{"compound": "Au₂CaHf", "space_group": "P4/mmm", "method": "PBEsol", "incompressibility [GPa]": 89}
{"compound": "Al₄As₄Ga₄P₃Sb", "space_group": "Pm", "method": "GFN1-xTB (tight binding)", "incompressibility [GPa]": 65}
{"compound": "GaAl2B2As5", "space_group": "R3m", "method": "MACE-MPA-0 (machine-learned potential)", "incompressibility [GPa]": 73}
{"compound": "Er₂In₂S", "space_group": "R-3m", "method": "SevenNet-l3i5 (machine-learned potential)", "incompressibility [GPa]": 63}
{"compound": "N₂TiW", "space_group": "Pmm2", "method": "PET-OMAD-S (machine-learned potential)", "incompressibility [GPa]": 313}
{"compound": "InGeGaTe3", "space_group": "I4mm", "method": "PBEsol", "incompressibility [GPa]": 42}
{"compound": "AsInS", "space_group": "P2₁/m", "method": "PBEsol", "incompressibility [GPa]": 61}
{"compound": "AgAuRhSc", "space_group": "Pmmm", "method": "PBEsol", "incompressibility [GPa]": 160}
{"compound": "RaTe3", "space_group": "P-421m", "method": "PET-MAD-S 1.6 (machine-learned potential)", "remark": "doubtful: it relaxed to a cell whose proportions differ from the given one's by over 8%", "incompressibility [GPa]": 26}
{"compound": "Fe6Ni3Si2Ge", "space_group": "Imm2", "method": "PBEsol", "incompressibility [GPa]": 211}
{"compound": "GeRb₂SeTe", "space_group": "P2₁/m", "method": "PET-OMat-S (machine-learned potential)", "incompressibility [GPa]": 10}
{"compound": "Br₄Cl₂Cs₅Rb", "space_group": "C2/m", "method": "PBEsol", "incompressibility [GPa]": 13}
{"compound": "Ge₃SiTa₂", "space_group": "Cm", "method": "PBEsol", "incompressibility [GPa]": 170}
{"compound": "GePPd₅", "space_group": "P4/mmm", "method": "PBEsol", "incompressibility [GPa]": 189}
{"compound": "N₂Nb₂RuTi", "space_group": "Imm2", "method": "SevenNet-0 (machine-learned potential)", "incompressibility [GPa]": 221}
{"compound": "AuNb₂Pt", "space_group": "P4/mmm", "method": "PET-OMat-S (machine-learned potential)", "incompressibility [GPa]": 195}
{"compound": "Al₄HfN₄Zr", "space_group": "P2/m", "method": "HSE06+D3(BJ)", "incompressibility [GPa]": 202}
{"compound": "Zr3SeS2", "space_group": "R32", "method": "HSE06", "incompressibility [GPa]": 144}
{"compound": "BrClCuLi₄N", "space_group": "Imm2", "method": "PBEsol", "incompressibility [GPa]": 38}
{"compound": "Cd₂Hg₂S₅Zn", "space_group": "Imm2", "method": "Stillinger-Weber (force field)", "incompressibility [GPa]": 69}
{"compound": "NiPSc₂", "space_group": "Amm2", "method": "PET-OMat-S (machine-learned potential)", "incompressibility [GPa]": 108}
{"compound": "AuSr₂", "space_group": "Pnnm", "method": "PBEsol", "incompressibility [GPa]": 23}
{"compound": "IrPdGe4", "space_group": "P4/mmm", "method": "PBEsol", "incompressibility [GPa]": 134}
{"compound": "AsCaCdH", "space_group": "P6₃mc", "method": "PBEsol+D3(BJ)-ATM", "incompressibility [GPa]": 56}
{"compound": "Au₂Ga₂LaZn", "space_group": "P-3m1", "method": "PBEsol", "incompressibility [GPa]": 97}
{"compound": "AsCu₂PSr₂", "space_group": "P-6m2", "method": "PBEsol", "incompressibility [GPa]": 69}
{"compound": "TiV2Si6", "space_group": "C222", "method": "PET-MAD-S 1.6 (machine-learned potential)", "incompressibility [GPa]": 161}
{"compound": "AgCRuSc₂", "space_group": "P4/mmm", "method": "PBEsol", "incompressibility [GPa]": 141}
{"compound": "BS₃Y", "space_group": "C2/m", "method": "PET-OMAD-S (machine-learned potential)", "incompressibility [GPa]": 77}
{"compound": "Cd₅HgTe₆", "space_group": "P31m", "method": "Stillinger-Weber (force field)", "incompressibility [GPa]": 43}
{"compound": "Li₂S₂SiTe₂Zn", "space_group": "C2", "method": "B3LYP", "incompressibility [GPa]": 36}
{"compound": "Sc2PO", "space_group": "R-3m", "method": "PBEsol", "incompressibility [GPa]": 132}